Simulation summary

hexagonal CdTe, (10-10) surface, thickness t = 16.2 Å by r2SCAN -> γ<sub>surf</sub> 0.24 J/m2
ZrSrO<sub>3</sub> in Pnma, no. 62, (001) surface, thickness t = 8.6 Å by PBE (remark: doubtful: it includes the strain energy of another functional's geometry) -> γ<sub>surf</sub> 1.19 J/m2
costibite (CoSbS), (010) surface, thickness t = 9.6 Å by r2SCAN (remark: doubtful: it includes the strain energy of another functional's geometry) -> γ<sub>surf</sub> 1.42 J/m2
zinc-blende ZnS in F-43m, no. 216, (110) surface, thickness t = 9.5 Å by r2SCAN (remark: doubtful: it includes the strain energy of another functional's geometry) -> γ<sub>surf</sub> 0.55 J/m2
PbGeO3 in C2/m, (001) surface, 20.1 Å film by PBEsol -> γ<sub>surf</sub> 0.36 J/m2
ordered In<sub>0.5</sub>Ga<sub>0.5</sub>Te in R-3m, no. 166, (11-20) surface, thickness t = 8.3 Å by PBE (remark: doubtful: it includes the strain energy of another functional's geometry) -> γ<sub>surf</sub> 0.09 J/m2
SnTiSe in P3m1, no. 156, (11-20) surface, thickness t = 5.0 Å by r2SCAN -> γ<sub>surf</sub> 0.51 J/m2
W<sub>4</sub>Nb in R-3m, no. 166, (0001) surface, thickness t = 13.9 Å by MACE-MPA-0 (machine-learned potential) -> γ<sub>surf</sub> 3.92 J/m2
B1 InP, (001) surface, thickness t = 10.9 Å by RPBE (remark: doubtful: it includes the strain energy of another functional's geometry) -> γ<sub>surf</sub> 0.19 J/m2; vs experimental value: InP (F-43m): surface energy 0.86 J/m² (single crystal, (110) face, indentation bend fracture)
Pt2Mo-type Ni<sub>2</sub>V in Immm, no. 71, (100) surface, thickness t = 3.8 Å by PBE -> γ<sub>surf</sub> 2.57 J/m2
β-Ge3N4 in P63/m, (0001) surface, 4.7 Å film by PBEsol+D3(BJ) (remark: doubtful: it includes the strain energy of another functional's geometry) -> γ<sub>surf</sub> 2.41 J/m2
AgAuPt<sub>2</sub> in C2/m, no. 12, (010) surface, thickness t = 7.0 Å by LDA (remark: doubtful: it includes the strain energy of another functional's geometry) -> γ<sub>surf</sub> 2.21 J/m2
RbCl in Pm-3m, no. 221, (110) surface, thickness t = 11.0 Å by PBEsol -> γ<sub>surf</sub> 0.19 J/m2
PtCoSi<sub>4</sub> in R-3m, no. 166, (11-20) surface, thickness t = 7.7 Å by PBE (remark: doubtful: it includes the strain energy of another functional's geometry) -> γ<sub>surf</sub> 1.33 J/m2
Sn<sub>2</sub>Si<sub>3</sub>C<sub>4</sub>Ge in R3m, no. 160, (11-20) surface, thickness t = 3.4 Å by PBEsol -> γ<sub>surf</sub> 1.09 J/m2
CoRh in P-6m2, no. 187, (11-20) surface, thickness t = 7.8 Å by PBE (remark: doubtful: it includes the strain energy of another functional's geometry) -> γ<sub>surf</sub> 2.57 J/m2
Al<sub>2</sub>GaEuAs in P3m1, no. 156, (11-20) surface, thickness t = 6.3 Å by PBEsol -> γ<sub>surf</sub> 0.87 J/m2
CrSi2 in I4/mmm, (110) surface, 4.3 Å film by PBEsol (remark: doubtful) -> γ<sub>surf</sub> 2.23 J/m2
TiP-type HfP, (11-20) surface, thickness t = 3.6 Å by PET-OMat-S (machine-learned potential) -> γ<sub>surf</sub> 1.26 J/m2
rutile GeO<sub>2</sub>, (001) surface, thickness t = 7.2 Å by MACE-MPA-0 (machine-learned potential) -> γ<sub>surf</sub> 1.96 J/m2
ordered NbAs<sub>0.5</sub>P<sub>0.5</sub> in Imm2, no. 44, (010) surface, thickness t = 8.5 Å by PBEsol -> γ<sub>surf</sub> 2.79 J/m2
Ga2Al3AsSb4 in R3m, (11-20) surface, 4.3 Å film by PBEsol+D3 (remark: doubtful: it includes the strain energy of another functional's geometry) -> γ<sub>surf</sub> 0.66 J/m2
TiIrSi2 in P21/m, (010) surface, 6.0 Å film by PBE (remark: doubtful: it includes the strain energy of another functional's geometry) -> γ<sub>surf</sub> 1.34 J/m2
GaSb, (110) surface, thickness t = 8.8 Å by PET-OMat-S (machine-learned potential) -> γ<sub>surf</sub> 0.45 J/m2
GaP, (110) surface, thickness t = 5.8 Å by LDA (remark: doubtful: it includes the strain energy of another functional's geometry) -> γ<sub>surf</sub> 1.04 J/m2; vs experimental value: surface energy 1.9 J/m² (zinc-blende, (110) face)
beta-Sn<sub>3</sub>N<sub>4</sub> in P6<sub>3</sub>/m, no. 176, (0001) surface, thickness t = 3.5 Å by PBE -> γ<sub>surf</sub> 0.79 J/m2
CuLaOS in P4/nmm, no. 129, (100) surface, thickness t = 8.0 Å by PBEsol+U+D3 (remark: doubtful: it includes the strain energy of another functional's geometry) -> γ<sub>surf</sub> 1.24 J/m2
FeMnTe<sub>2</sub> in P-3m1, no. 164, (11-20) surface, thickness t = 8.3 Å by PBE -> γ<sub>surf</sub> 0.64 J/m2
NiPdCo in P3m1, no. 156, (11-20) surface, thickness t = 5.3 Å by MACE-MPA-0 (machine-learned potential) -> γ<sub>surf</sub> 1.79 J/m2
LaIrGe3 in I4mm, (100) surface, 6.7 Å film by PBE -> γ<sub>surf</sub> 0.96 J/m2
Cu in Fm-3m, (001) surface, 5.5 Å film by PBEsol+D3(BJ) (remark: doubtful: it includes the strain energy of another functional's geometry) -> γ<sub>surf</sub> 2.94 J/m2; vs experimental value: Cu (Fm-3m): mean surface energy 1.72 J/m² (polycrystal)
ZnCd<sub>4</sub>S<sub>3</sub>Se<sub>2</sub> in Imm2, no. 44, (100) surface, thickness t = 6.2 Å by PBEsol -> γ<sub>surf</sub> 0.41 J/m2